First-principles data

Task: estimate the r2SCAN result for LaMgPdZn2 in No. 44.
Answer: plasma energy ħω_p 5.22 eV, rms band velocity at the Fermi level 6.07 ×10⁵ m/s, interconnect figure of merit ρλ 11.3 ×10⁻¹⁶ Ω m², ħω_p,min 4.90 eV, ωp,max 5.45 eV and resistivity × MFP along the best axis 10.1 ×10⁻¹⁶ Ω m²

Task: estimate the r2SCAN result for Ti2ZnC in No. 194.
Answer: plasma energy ħω_p 4.23 eV, rms band velocity at the Fermi level 4.35 ×10⁵ m/s, interconnect figure of merit ρλ 12.6 ×10⁻¹⁶ Ω m², ħω_p,min 2.18 eV, ωp,max 4.95 eV and resistivity × MFP along the best axis 9.32 ×10⁻¹⁶ Ω m²